Task: estimate the MPB, on r2SCAN+rVV10 with the gap of HSE06 result for wolframite InTaO4 (space group P2/c).
Answer: minimum waveguide pitch (two guides, λ = 450 nm) 718 nm

Q: What does r2SCAN meta-GGA give for the (10-11) surface of CaCd2Sb2 (space group P-3m1)?
A: The surface energy is 0.36 J/m^2.

Task: estimate the r2SCAN meta-GGA result for the (111) surface of In1 La2 O1 (space group Cmcm).
Answer: surface energy 0.71 J/m^2

Q: What does Boltzmann equation in the hybrid HSE06, with O's mass set to 64 give for AuAsO4 (space group C2/c) (temperature: 300, mass of: O, mass: 64.0)?
A: The average κL at 300 K (HSE06 BTE, one element's mass modified) is 5.21 W m⁻¹ K⁻¹, the lattice thermal conductivity along the most conductive direction at 300 K from the Boltzmann transport equation (HSE06, atomic mass of one element changed) is 7.53 W m⁻¹ K⁻¹, the HSE06 Boltzmann-transport lattice thermal conductivity κl along the poorest-conducting direction at 300 K after mass substitution on one element is 3.00 W m⁻¹ K⁻¹, the ratio of maximum to minimum directional lattice thermal conductivity at 300 K from the Boltzmann transport equation with HSE06 and a modified atomic mass for one element is 2.51, the directionally averaged lattice thermal conductivity of the isotopically pure crystal at 300 K from the Boltzmann transport equation using HSE06, with an altered atomic mass for one element is 5.21 W m⁻¹ K⁻¹ and the HSE06-BTE average phonon linewidth normalized by frequency at 300 K with mass substitution on one element is 1.36 %.

Task: estimate the r2SCAN meta-GGA result for ordered CuBSe0.5S1.5 (space group C2).
Answer: density 4.57 g cm⁻³, formation energy ΔEcp relative to the most competing phases 21 meV/atom and energy of cohesion 4.31 eV atom⁻¹

Q: What does r2SCAN+rVV10 give for the (110) surface of Sc5GaTe4 (space group I4/m)?
A: The surface energy is 0.72 J/m^2.

Task: estimate the G₀W₀@HSE06 with spin-orbit coupling result for Bi2 S2 Se1 (space group R-3m) (start: HSE06).
Answer: energy margin of the topological classification (G0W0) 0.71 eV and E_inv (G0W0, negative for inverted bands) 0.71 eV

Q: What does r2SCAN meta-GGA give for O12 W1 Y6 (space group R-3)?
A: The theoretical minimum vertical gap between the valence and conduction bands is 3.55 eV.

Q: What does r2SCAN meta-GGA give for Cu2 In1 Th1 (space group Fm-3m)?
A: The clean-limit coherence length (r2SCAN) is 766 nm, the r2SCAN London penetration depth λL in the clean limit is 45 nm, the twice the first moment of the Eliashberg function α²F(ω) in r2SCAN is 54 meV² and the ω_log (r2SCAN) is 7.4 meV.

Q: What does r2SCAN+D4 give for ScGeTe4 (space group Cmc21)?
A: The four-phonon contribution to the total scattering rate of heat-carrying phonons at 300 K (BTE, r2SCAN) is 9.4 % and the MFP below which phonons contribute 50% of κ_lat at 300 K (r²SCAN, BTE) is 15.9 nm.

Task: estimate the r2SCAN meta-GGA result for the (103) surface of MnCoGa2 (space group P4/mmm).
Answer: WF 4.41 eV

Task: estimate the r2SCAN+U result for Cr1 O7 P2 (space group P2_1).
Answer: bulk elastic modulus 70 GPa

Task: estimate the r2SCAN meta-GGA result for Cu1 S3 Tl1 Zr1 (space group Cmcm).
Answer: density 5.81 g cm⁻³, formation energy ΔEcp relative to the most competing phases -29 meV/atom and energy of cohesion 4.59 eV atom⁻¹

Task: estimate the the Bethe-Salpeter equation for an X-ray absorption spectrum (on r2SCAN's bands) result for N2 O1 (space group Pnma) (remark: at one of N's 2 sites).
Answer: σ_abs at the first N K-edge XAS peak (BSE) 12.74 Mb

Q: What does r2SCAN+rVV10 give for the (013) surface of Ag2 Sb1 Se3 (space group Pnma)?
A: The WF is 5.39 eV.

Q: What does phonons alone in r2SCAN, at 300 K give for Os1 Tm3 (space group Pnma)?
A: The r2SCAN electron mean free path at 300 K is 3.5 nm.

Task: estimate the r2SCAN meta-GGA result for N4 Ti6 Zn1 (space group Cmcm).
Answer: rigidity modulus 127 GPa and E 319 GPa

Task: estimate the r2SCAN+rVV10 result for As2 Cd1 Ge1 K1 (space group P-1).
Answer: electron effective mass for density of states calculations 0.64 m0, valence-band DOS effective mass 2.48 m0, minimum interband spacing to the next-higher band over near-edge electron states 0.38 eV, lightest principal electron mass 0.25 m0, largest principal value of the conduction-band effective mass tensor 1.46 m0 and magnitude of the exchange splitting of the conduction band edge 0.00 eV

Q: What does r2SCAN meta-GGA give for the (01-18) surface of Ti5Si2C3 (space group R-3m)?
A: The WF is 3.44 eV.

Task: estimate the r2SCAN+rVV10 result for the (101) surface of Cd2 Hg1 Te3 (space group Cc).
Answer: surface energy 0.33 J/m^2

Q: What does strained cells' levels (r2SCAN, without spin-orbit coupling) give for ZnIn2SnP4 (space group I-42m)?
A: The deformation potential E_def of the valence band is 1.7 eV.

Q: What does r2SCAN meta-GGA give for As1 Sc3 Te3 (space group I4_132)?
A: The enthalpy of formation is -1.46 eV atom⁻¹.

Task: estimate the r2SCAN meta-GGA result for Al1 B1 S4 Zn1 (space group I-4).
Answer: rigidity modulus 36 GPa and E 93 GPa

Task: estimate the r2SCAN+rVV10 result for P8 Sr5 (space group C2/m).
Answer: theoretical minimum vertical gap between the valence and conduction bands 1.43 eV